Simulation summary

the gas-phase dissociation ZrCl2(OH)2⁻ → ZrCl2(OH) + OH⁻ | ωB97M-V//ωB97X-D3(BJ) (remark: not checked against measurements) | dissociation energy at 0 K 4.19 eV